DFT results

Calculations on Mg3Se2Te (P3m1, #156) (+0.75% biaxial strain in the (0001) plane) with HSE06 yield a calculated band gap E_g of 2.59 eV.